Cs7LiSi8 (space group Pa-3) was studied in DFT-r2SCAN, where its ΔE<sub>f</sub> equals -0.19 eV/atom.
Within DFT-r2SCAN, AgF<sub>3</sub> (space group #227) is found to have a ΔE<sub>f</sub> of -1.12 eV/atom.